First-principles data

An O atom (neighbours Zn at 1.96 Å (which has 4 O), In at 2.05 Å (6 O), In at 2.07 Å (6 O)) in InGaZnO<sub>4</sub> (amorphous, low density, 5.53 g/cm³) (no defects, quench #8, broadening = 1 eV, energy calibrated to expt. ZnO peak) was studied in r²SCAN with half a core hole (remark: such values missed their lab check; a learned potential made the glass), where its rising-edge energy at 0.25 Mb in the O K-edge absorption spectrum equals 531.15 eV, its O K-edge XAS centroid (528–548 eV) equals 538.44 eV, its X-ray absorption peak energy E<sub>p</sub> (O K edge, 1st of 3 peaks) equals 533.7 eV, its O K-edge photoabsorption peak location (no. 2 of 3) equals 538.0 eV and its energy of the 3rd of 3 absorption maxima at the oxygen K edge equals 540.4 eV.
Within optB88-vdW on rev-vdW-DF2 geometries, an ordered monolayer of the thiol C6HF5S (R-SH → RS* + ½ H2, R = pentafluorophenyl) on pristine Ag(111) (molecular coverage 3.97 nm⁻², 2 per periodic cell) (remark: not checked against measurements; noisy by about 0.05 eV) is found to have a work function of the bare surface of 4.81 eV.
the gas-phase ion-pair formation e⁻ + Co(C2Me2)(CO)2(NO) → Co(C2Me2)(CO)(NO)⁻ + CO⁺ + e⁻ (C2Me2: 2-butyne) was studied in ωB97M-V//ωB97X-D3(BJ) (remark: not checked against measurements; the double hybrid and the other functionals disagree; spin-contaminated), where its reaction threshold energy from thermochemistry at 0 K equals 14.15 eV.
BF<sub>3</sub> on hydroxylated monoclinic HfO<sub>2</sub>(001) with 7.6 bridging OH per nm² (molecular adsorbate, areal density 0.95 nm⁻²) was studied in r²SCAN+rVV10, where its deformation energy of the substrate equals 0.75 eV, its ΔE<sub>def</sub> of the adsorbate equals 2.24 eV, its interaction term of the adsorption energy, with adsorbate and surface in their deformed geometries equals -4.91 eV, its adsorption energy contribution from nonlocal vdW correlation equals -0.26 eV, its change in zero-point energy upon adsorption equals 0.04 eV and its maximum adsorbate vibrational wavenumber (harmonic approximation) equals 1175 cm^-1.
Within PBEsol on HSE06 geometries, a defect pair of Al substituting for Si and N substituting for O in zircon-type HfO<sub>4</sub>Si (charge +1, spin 1/2, about C1 symmetry, nucleus: N with 1 O at 1.43 Å, 1 Al at 1.94 Å and 1 Hf at 2.15 Å, part of the defect and with the most spin) (remark: this charge is never the stable one) is found to have a ¹⁴N Fermi contact hyperfine constant of 24.5 MHz, a nitrogen-14 anisotropic hyperfine parameter (A∥ − a)/2 of 38.5 MHz, a ¹⁴N nuclear quadrupole coupling constant of -7.13 MHz and a Voronoi atomic spin population ρ of 0.746 electrons.
Within optB88-vdW//rev-vdW-DF2, SiH3SiH2 adsorbed on Ni/Si-terminated NiSi(111) precovered with 1.9 (EtCp) per nm² (1.54 nm² cell) (remark: the same calculation in rev-vdW-DF2 missed its lab check on clean surfaces; the clean surface's cell may differ in width) is found to have an adsorption energy difference from the bare surface (positive if weaker) of -0.10 eV.
A defect pair of a substitutional Ga dopant and a substitutional Ga dopant in Si (total spin moment of 0 μB in the 0 charge state and 1 μB in the -1 charge state) was studied in DD-r²SCAN, where its offset ΔQ of the potential energy curve minima for charge states 0 and -1 equals 2.63 amu^½ Å and its ΔR<sub>max</sub> between charge states 0 and -1 equals 0.21 Å.
Within r²SCAN, a C dangling bond (backed by three Si) with added OH near the interface of SiO2 on the polar faces of 4H-SiC (0.9 Å into the 4H-SiC from interface 2, the C face, (000-1), of 4H-SiC against SiO2) (remark: one site in one model; the site was built around H, so may be tight; a lower structure may be missing; its depth differs with its charge; not checked against measurements) is found to have a passivation reaction energy (negative if exothermic) exchanging atoms with O2 molecules and H2 molecules (Fermi level at mid-gap of 4H-SiC) of -2.18 eV and a passivation reaction energy (negative if exothermic) from H<sub>2</sub>O, releasing 1/2 H<sub>2</sub>, Fermi level at mid-gap of 4H-SiC of 0.31 eV.